First-principles data

Ca2HfVSb4 [P2/m] by r2SCAN+SOC → net moment 0.23 μB/atom
Ba₂MnO₆Te [No. 225], ε_biax = -0.75% in the (001) plane by HSE06 (remark: not the ground state) → net moment 0.50 μB/atom